Simulation summary

DFT (r2SCAN) gives an O atom (bonded to 1 In, 1 Ga and 2 Zn at 1.93 to 2.15 Å) in amorphous InGaZnO4 (pristine structure from quench run 3) (remark: such values missed their lab check; a learned potential made the glass) a quadrupole coupling C_Q of ¹⁷O of 2.67 MHz and a field-gradient asymmetry η of 0.56.
HSE06 on r2SCAN geometries predicts that an O atom (bonded to 2 Ga and 1 Zn at 1.81 to 2.02 Å) in amorphous gallium zinc oxide with an atomic Ga:Zn ratio of 1:1 (pristine structure from quench run 1) (remark: such values missed their lab check; a learned potential made the glass) has a quadrupole coupling C_Q of ¹⁷O of 5.23 MHz.
HSE06 on r2SCAN geometries predicts that an O atom (bonded to 1 Ga and 3 Zn; 3.48 Å from the defect) at interstitial H (charge -1; as a hydroxyl; nearest metals Ga at 2.3 Å, In at 2.7 Å, In at 2.7 Å, Zn at 3.1 Å and In at 3.2 Å) in amorphous mixed oxide of indium, gallium and zinc in the atomic proportions 3:1:2 (remark: such values missed their lab check; a learned potential made the glass; metals trap two of the electrons, and in HSE06 such forms are almost never as stable as charge +1; includes a lasting rearrangement of the glass; the sign means little, as η is near 1) has a quadrupole coupling C_Q of ¹⁷O of -3.66 MHz.
LAK on r2SCAN geometries predicts that an O atom (bonded to 1 In, 1 Ga and 2 Zn; 3.67 Å from the defect) at interstitial H (charge -1; as H on metal; nearest metals Zn at 1.9 Å, In at 1.9 Å, In at 2.1 Å, In at 3.2 Å and In at 3.3 Å) in amorphous mixed oxide of indium, gallium and zinc in the atomic proportions 2:2:1 (remark: such values missed their lab check; a learned potential made the glass; usually not the lowest form at this charge) has a quadrupole coupling C_Q of ¹⁷O of -3.40 MHz.
HSE06 on r2SCAN geometries gives an O atom (bonded to 1 Ga and 2 Zn; 2.81 Å from the defect) at an O vacancy holding one H (charge +1; as H on metal; the missing O was bonded to 2 Ga and 2 Zn; nearest metals Ga at 1.9 Å, Zn at 2.1 Å, Zn at 2.5 Å, Ga at 3.0 Å and Zn at 3.1 Å) in amorphous mixed oxide of indium, gallium and zinc in the atomic proportions 1:3:6 (remark: such values missed their lab check; a learned potential made the glass) a quadrupole coupling C_Q of ¹⁷O of 5.16 MHz.
DFT (r2SCAN) gives an O atom (neighbours Zn at 1.89 Å (which has 4 O), Zn at 1.92 Å (4 O), Zn at 1.94 Å (4 O); 2.44 Å from the defect) at interstitial H (charge -1; as H on metal; nearest metals Zn at 1.7 Å, Zn at 1.8 Å, Zn at 2.4 Å, Zn at 2.6 Å and Zn at 2.6 Å) in amorphous mixed oxide of indium, gallium and zinc in the atomic proportions 1:1:4 (remark: such values missed their lab check; a learned potential made the glass; usually not the lowest form at this charge) a quadrupole coupling C_Q of ¹⁷O of 4.32 MHz and a field-gradient asymmetry η of 0.33.
HSE06 on r2SCAN geometries gives an O atom (bonded to 1 In and 2 Ga at 1.82 to 2.24 Å) in amorphous mixed oxide of indium, gallium and zinc in the atomic proportions 1:2:1 (pristine structure from quench run 4) (remark: such values missed their lab check; a learned potential made the glass) a quadrupole coupling C_Q of ¹⁷O of 5.81 MHz.
LAK on r2SCAN geometries gives an O atom (bonded to 4 In; 3.30 Å from the defect) at an O vacancy (charge 0; the missing O was bonded to 1 In and 3 Zn; nearest metals In at 1.5 Å, Zn at 1.7 Å, Zn at 2.4 Å, Zn at 2.4 Å and In at 3.4 Å) in amorphous indium zinc oxide with an atomic In:Zn ratio of 1:1 (remark: such values missed their lab check; a learned potential made the glass) a quadrupole coupling C_Q of ¹⁷O of -1.89 MHz.